crystal; symmetry; system; method; electronic density of states near the Fermi level (within about 0.2 eV) [states/eV per atom]
Ti6C2N; P42/mnm; (001) face, 9.2-Å-thick slab; r2SCAN; 0.806